Simulation summary

manganese platinum sulfide MnPtS4 (C2/m) / r²SCAN+rVV10 / energy of formation: -0.7 eV per atom
FeIn4 (Im-3m) / PET-OMat-S (machine-learned potential) / energy of formation: 0.1 eV per atom